First-principles data

With HSE06 ΔSCF on r2SCAN+rVV10 geometries, we obtain for an O atom (in C5H12CuNO; bonded to C and Cu; accepting an H bond from O) of the adsorbed product of the step O-H* + Cu(dmap)2 → O-Cu(dmap)* + Hdmap (dmap = 1-dimethylamino-2-propoxo) on silanol-terminated SiO2 (α-cristobalite, (101) face) with 4.9 single ≡Si–OH sites per nm² (coverage 0.61 × 10¹⁴ cm⁻²) (remark: not checked against measurements; the product may have lower forms) a core-level O 1s binding-energy shift (relative to O bonded to 2 H in gaseous H2O) of -2.88 eV.

Calculations on the (O_N–C_N) defect complex in h-BN (at the measured lattice, charge 0, atom: O with 3 B at 1.45 to 1.54 Å, part of the defect) with PBEsol ΔSCF on r2SCAN geometries (remark: such values missed their lab check) yield a core-level O 1s binding-energy shift (relative to O on N's site at charge +1) of -1.38 eV.

Calculations on Mg on Ga's site next to O on P's site in zinc-blende GaP [F-43m] (charge -2, atom: O with 2 Ga at 1.90 Å and 1 Mg at 1.98 Å, part of the defect) with PBEsol ΔSCF on r2SCAN geometries (remark: such values missed their lab check; one k-point can split like atoms by about 0.3 eV) yield a core-level O 1s binding-energy shift (relative to O on P's site at charge +1) of -1.59 eV.

Calculations on an O atom (bonded to 2 Si at 1.65 to 1.68 Å with an angle of 137°; 2.9 Å from the defect's centre; 0.5 Å into the Si from the interface) at a Si vacancy (charge 0; 2.1 Å into the Si from the interface) in a stack of SiO2/Si(001) under 1.5% biaxial compressive strain with HSE06 ΔSCF (remark: atoms' shifts narrowly missed their lab check; one small model of the interface) yield a core-level O 1s binding-energy shift (relative to the same atom without the defect) of -0.22 eV.

Calculations on the (H_i–Sr_Hf) defect complex in ordered Hf0.5Zr0.5O2 [Pc, no. 7] (polar orthorhombic phase, Hf and Zr in alternate (001) planes, charge -3, atom: O with 2 Zr at 2.04 to 2.23 Å, 1 Hf at 2.12 Å, 1 Sr at 2.36 Å and 2 O at 2.38 to 2.39 Å, 2.3 Å from the defect) with r2SCAN ΔSCF (remark: such values missed their lab check) yield a core-level O 1s binding-energy shift (relative to the same site in the perfect crystal) of -0.64 eV, a core-level O 1s binding-energy shift (relative to the mean over O's sites in the perfect crystal) of -0.86 eV, an initial-state part of the O 1s shift (relative to the same site in the perfect crystal) of -0.62 eV and a final-state (screening) part of the O 1s shift (relative to the same site in the perfect crystal) of -0.02 eV.

Calculations on an O atom (bonded to 1 Al at 1.77 Å and 3 Mo at 2.08 to 2.22 Å; 3.2 Å from the defect's centre; 1.3 Å outside the electrode's outer plane) at C on O's site (0.9 Å outside the electrode's outer plane) in a stack of amorphous Al2O3 sandwiched between Mo(110) electrodes with 6.2 additional O atoms/nm² with r2SCAN ΔSCF (remark: atoms' shifts narrowly missed their lab check; one small model of the interface; the stack has a lower, rebuilt form; includes a wider rearrangement of the stack; atoms move off their sites) yield a core-level O 1s binding-energy shift (relative to the same atom without the defect) of -0.34 eV.

With r2SCAN ΔSCF on r2SCAN+rVV10 geometries, we obtain for an O atom (bonded to H and O, and to Al of the surface) of intact adsorbed H2O2 on amorphous Al2O3 with 7.2 F per nm² (coverage 0.90 per nm²) (remark: not checked against measurements; one small patch, and a learned potential made the glass; the surface is metastable, as it has a lower form; a bond of the surface opens; less sure, as electrons probably drifted into a level that the hole pulls down) a core-level O 1s binding-energy shift (relative to O bonded to H and O in gaseous H2O2) of 1.47 eV and a final-state (screening) part of the O 1s shift (relative to O bonded to H and O in gaseous H2O2) of -1.32 eV.

Calculations on an O atom (bonded to 1 H at 0.96 Å, 1 Si at 1.69 Å and 1 Hf at 2.40 Å; bonded to the added H; 1.0 Å into the amorphous SiO2 from the interface) at an O vacancy with added 2 H (charge +4; 0.5 Å into the amorphous SiO2 from the interface) in a stack of m-phase HfO2(001) on an amorphous SiO2 layer with PBEsol ΔSCF on HSE06 geometries (remark: atoms' shifts narrowly missed their lab check; one small model of the interface; atoms move off their sites; the passivant doesn't stay bonded at the defect) yield a core-level O 1s binding-energy shift (relative to the same atom without the defect) of 4.10 eV, an initial-state part of the O 1s shift (relative to the same atom without the defect) of 3.32 eV and a final-state (screening) part of the O 1s shift (relative to the same atom without the defect) of 0.78 eV.

With LAK ΔSCF on r2SCAN geometries, we obtain for an O atom (of a hydroxyl; neighbours Ga at 2.05 Å (which has 5 O), In at 2.25 Å (3 O), In at 2.28 Å (6 O); H at 1.021 Å; 1.02 Å from the defect) at interstitial H (charge -1; as a hydroxyl; nearest metals Ga at 2.3 Å, Ga at 2.5 Å, In at 2.6 Å, In at 3.1 Å and In at 3.2 Å) in amorphous In-Ga-Zn-O (In:Ga:Zn = 3:2:1) (remark: a learned potential made the glass; metals trap two of the electrons, and in HSE06 such forms are almost never as stable as charge +1; includes a lasting rearrangement of the glass; without the cell's charged background, about 0.2 eV higher per unit of positive charge) a core-level O 1s binding-energy shift (relative to its element's mean in the defect-free film) of 0.62 eV.

With HSE06 ΔSCF on r2SCAN geometries, we obtain for an O atom (neighbours In at 2.05 Å (which has 5 O), In at 2.09 Å (6 O), In at 2.10 Å (4 O); 2.18 Å from the defect) at an O vacancy (charge +2; the missing O was bonded to 4 In; nearest metals In at 2.2 Å, In at 2.4 Å, In at 2.7 Å, In at 2.8 Å and In at 3.5 Å) in amorphous In-Ga-Zn oxide (In:Ga:Zn = 10:1:1) (remark: not checked against measurements; a learned potential made the glass; without the cell's charged background, about 0.2 eV higher per unit of positive charge) a core-level O 1s binding-energy shift (relative to its element's mean in the defect-free film) of 0.18 eV.

Calculations on an O atom (neighbours Zn at 1.90 Å (which has 4 O), Zn at 1.92 Å (5 O), Zn at 1.96 Å (4 O); 2.74 Å from the defect) at an O vacancy holding two H (charge 0; as two H on metals; the missing O was bonded to 1 Ga and 3 Zn; nearest metals Ga at 1.6 Å, Zn at 2.1 Å, Zn at 2.2 Å, Zn at 3.0 Å and Zn at 3.5 Å) in amorphous Ga-Zn oxide (Ga:Zn = 1:5) with HSE06 ΔSCF on r2SCAN geometries (remark: not checked against measurements; a learned potential made the glass; includes a lasting rearrangement of the glass) yield a core-level O 1s binding-energy shift (relative to its element's mean in the defect-free film) of -0.99 eV.

With HSE06 ΔSCF on r2SCAN geometries, we obtain for an O atom (neighbours Ga at 1.86 Å (which has 4 O), Ga at 1.89 Å (3 O), In at 2.13 Å (6 O); 2.42 Å from the defect) at an O vacancy holding one H (charge -1; as H on metal; the missing O was bonded to 1 In and 2 Ga; nearest metals Ga at 1.4 Å, Ga at 1.6 Å, In at 2.4 Å, Ga at 2.9 Å and Ga at 3.4 Å) in amorphous ternary oxide containing indium and gallium in a mole ratio of 1 to 5 (remark: not checked against measurements; a learned potential made the glass; metals trap two of the electrons, and in HSE06 such forms are almost never as stable as charge +1; without the cell's charged background, about 0.2 eV higher per unit of positive charge) a core-level O 1s binding-energy shift (relative to its element's mean in the defect-free film) of -0.75 eV.